First-principles data

1. alpha-KMo2O13P3: HSE06 largest sphere-integrated Mo moment magnitude 0.41 μ_B
2. CaCuO2 (Cmmm): HSE06 largest sphere-integrated Cu moment magnitude 0.66 μ_B, largest sphere-integrated O moment magnitude 0.18 μ_B [experiment: CaCuO2 (P4/mmm): ordered moment 0.51 μB (for Cu)]
3. Fe3MnO5 (Cmcm): HSE06 largest sphere-integrated Mn moment magnitude 4.16 μ_B, largest sphere-integrated Fe moment magnitude 3.96 μ_B, largest sphere-integrated O moment magnitude 0.24 μ_B
4. MgMnO5P (Cc): HSE06 largest sphere-integrated Mn moment magnitude 3.29 μ_B
5. F6K2LiPd (I4/mmm): HSE06 largest sphere-integrated Pd moment magnitude 0.62 μ_B, largest sphere-integrated F moment magnitude 0.12 μ_B
6. spinel ZnFe2O4 (Fd-3m): HSE06 largest sphere-integrated Fe moment magnitude 4.06 μ_B, largest sphere-integrated O moment magnitude 0.29 μ_B [experiment: ordered moment 4 μB (for Fe, 4.2 K)]
7. BiCl6LiMn (P-31c): HSE06 largest sphere-integrated Mn moment magnitude 4.50 μ_B
8. Cl2Cu2FeO (Cmc21): HSE06 largest sphere-integrated Fe moment magnitude 3.20 μ_B